DFT results

Crystal; System; Method; Remark; Core-level Si 2p3/2 binding energy (from the vacuum level of the adsorbate-free surface, calibrated to one measured line) [eV]; Core-level Si 2p3/2 binding-energy shift (relative to the substrate's own line) [eV]
hydroxylated α-cristobalite SiO2(101) (single silanols, 4.9 OH/nm²); "Si atom (in C4H11OSi; bonded to O and 2 C, and to O of the surface) of the adsorbed product of the step O-H* + SiMe3(OEt) → O-SiMe2(OEt)* + CH4, adsorbate coverage of 0.61 per nm²"; PBEsol ΔSCF on r2SCAN+rVV10 geometries; "its lab check passed, but had no case like this; the product may have lower forms"; 107.51; -0.90
Si(100)-p(2×2) (clean, buckled dimers); "surface Si atom (bonded to 3 Si, and to O of the adsorbate; 0.4 Å below the adsorbate-free surface's top heavy atom) beside intact adsorbed SiMe3(OH), adsorbate coverage of 0.85 per nm²"; HSE06 ΔSCF on r2SCAN+rVV10 geometries; "its lab check passed, but had no case like this; at best metastable, as a reacted form is lower"; 105.32; 1.02